DFT results

* Cs2SnGeF2Br4 (Pm): PET-MAD-S 1.6+D3(BJ) (machine-learned potential) (remark: doubtful: the cell and its end members may not have kept one structure) enthalpy of mixing ΔH_mix from the P21/m end members CsSnFBr₂ and CsGeFBr₂ 0.026 meV atom⁻¹